Crystal & Case & Functional & Remark & Result \\
\hline
a-SiO2 with CH3 bonded to surface Si at 4.1 groups/nm² & C atom (in a molecule with no bond to the surface; bonded to H and 2 C; one of 5 alike) of intact adsorbed SiPh(OMe)3, θ = 0.69 nm⁻² & r2SCAN on r2SCAN+rVV10 geometries & one small patch, and a learned potential made the glass & Bader charge of C (ground state) -0.11 e; Bader charge of C (with the core hole, counting its charge) -1.24 e; adsorbate's gain of Bader electrons with the core hole (which overstates the charge transfer) 0.06; range of the initial-state C 1s shifts over the like atoms (highest less lowest) 0.23 eV \\
Ru(0001)-(2×2) with 0.25 ML of O in hcp sites & C atom (in C2H5Zn; bonded to 3 H and C) of the adsorbed product of the step ZnEt2 → ZnEt* + Et*, θ = 0.99 nm⁻² & r2SCAN on r2SCAN+rVV10 geometries & the product may have lower forms; the hole is probably overscreened in this small cell & Bader charge of C (with the core hole, counting its charge) -1.08 e; adsorbate's gain of Bader electrons with the core hole (which overstates the charge transfer) 0.51 \\